Computed values

Q: What does r2SCAN ΔSCF on r2SCAN+rVV10 geometries give for a surface Hf atom (bonded to 5 O and F, and to N of the adsorbate; 3.3 Å below the adsorbate-free surface's top heavy atom) beside intact adsorbed pyridine on amorphous HfO2 with 6.7 F atoms/nm² (0.84 nm⁻² coverage) (remark: its lab check passed, but had no case like this; one small patch, and a learned potential made the glass; the surface is metastable, as it has a lower form; its calibration, in a metal, may not carry over; less sure for a transition metal in a compound)?
A: The EB(Hf 4f7/2) (adsorbate-free surface E_vac = 0, calibrated to one experimental line) is 22.56 eV.